Calculated properties

| compound | system | functional | remark | nuclear quadrupole coupling constant C_Q of ¹⁷O [MHz] |
|---|---|---|---|---|
| amorphous InGaZnO4 (cooled at 270 K/ps) | O atom (bonded to 2 In, 1 Ga and 1 Zn; to 1 In, 1 Ga and 1 Zn without the defect; 3.88 Å from the defect) at an O vacancy (charge +2; the missing O was bonded to 2 In and 2 Zn; nearest metals Zn at 1.6 Å, Zn at 1.9 Å, In at 2.5 Å, In at 2.6 Å and Ga at 3.0 Å) | LAK on r²SCAN geometries | such values missed their lab check; a learned potential made the glass; includes a lasting rearrangement of the glass; the sign means little, as η is near 1 | 2.87 |